The Zn–Mg complex (ZnAl–MgAl) in alpha-Al$_{2}$O$_{3}$ (charge 0, spin 1, about C1 symmetry, nucleus: O with 2 Al at 1.84 to 1.93 Å, 1 Mg at 1.99 Å and 1 Zn at 2.24 Å, with the most spin) was studied in HSE06, where its PAW-sphere p spin population of the atom equals 0.555 electrons.
Within DD-PBE0 on HSE06 geometries, Ir in an interstitial position ($\mathrm{Ir_{i}}$) in wurtzite GaN in P6$_{3}$mc, no. 186 (charge 0, spin 1/2, about Cs symmetry, nucleus: Ga with 4 N at 1.91 to 2.06 Å and 1 Ir at 2.43 Å, 2.43 Å from the atom with the most spin, mean of 2 alike) (remark: the sign means little, as η is near 1) is found to have a nuclear quadrupole coupling constant (NQCC) of gallium-69 of 26.7 MHz.
Within ωB97M-V//ωB97X-D3(BJ), the gas-phase ligand exchange AlH2(CH3) + BH3 → AlH3 + BH2CH3 (remark: not checked against measurements) is found to have an enthalpy change from reactants to products at 298 K of -11.7 kJ/mol, a molar Gibbs energy change on reaction at 100 °C and a pressure of 1 bar of -10.6 kJ/mol, a molar Gibbs energy change on reaction at 200 °C and a pressure of 1 bar of -10.5 kJ/mol, a molar Gibbs energy change on reaction at 300 °C and a pressure of 1 bar of -10.5 kJ/mol and a molar Gibbs energy change on reaction at 400 °C and a pressure of 1 bar of -10.5 kJ/mol.
Within RPBE//rev-vdW-DF2, the dissociation of adsorbed SiH$_{2}$Cl$_{2}$ into adsorbed SiHCl$_{2}$ and H on the I-covered, Si-terminated Mo$_{3}$Si(110) surface (5.9 I nm⁻²) (1.35 nm² cell) (remark: an adsorbed state may be short-lived) is found to have a transition-state energy relative to the separately adsorbed products of 0.02 eV.
Within r²SCAN, the polar Pca2₁ phase of ZrO$_{2}$ with 6.25 cat.% In and compensating vacancies on 1.56% of O sites ((111) film at 0% biaxial strain, one quasi-random Zr30In2O63 cell, uniform polarization reversal through the tetragonal structure) (remark: the same calculation in r2SCAN+rVV10 missed its lab check; real films switch at far lower fields) is found to have a forward-switching intrinsic E$_{c}$, from the steepest gradient of the energy–polarization path of 7.9 MV/cm and an intrinsic coercive field for backward switching, from the steepest slope of the energy path of 8.5 MV/cm.
Within PBEsol, the band of the symmetric Mo-F stretch of F bonded to three Mo (one mode per cell) at the reacting site before the step WF5* → WF4* + F* (earlier: WF6 dissociates at its bond to F) on bare Mo(110) (1.1 nm² cell) is found to have a bond length averaged over the stretching bonds of 2.173 angstrom.
Within r²SCAN, an In atom (bonded to 5 O; 3.31 Å from the defect) at an O vacancy holding two H (charge 0; as two H on metals; the missing O was bonded to 2 In and 1 Zn; nearest metals Zn at 1.9 Å, In at 2.2 Å, In at 2.4 Å, Zn at 3.2 Å and In at 3.4 Å) in amorphous In-Zn oxide (In:Zn = 5:1) (remark: not checked against measurements; a learned potential made the glass; the structure isn't a minimum in HSE06; with the core hole its sign may differ) is found to have an In 1s XPS binding energy shift (initial-state approximation) referenced to the mean of all In sites in the defect-free film of 0.24 eV and an In 1s binding energy shift without final-state effects, relative to the same atom in the absence of the defect of 0.12 eV.
Within HSE06, an O vacancy with added F near the interface of SiO2 on the polar faces of Al0.25Ga0.75N (1.0 Å into the amorphous SiO2 from interface 1, the metal face, (0001), of Al0.25Ga0.75N against SiO2) (remark: one site in one model; not checked against measurements) is found to have a binding energy with respect to atomic F (positive = exothermic binding), q = +1 → +1 of 7.19 eV, a binding energy with respect to atomic F (positive = exothermic binding), q = 0 → 0 of 5.32 eV and a F removal energy referenced to the free atom at E$_{F}$ = E$_{v}$ + E$_{g}$ of Al$_{0.25}$Ga$_{0.75}$N (positive if bound) of 5.73 eV.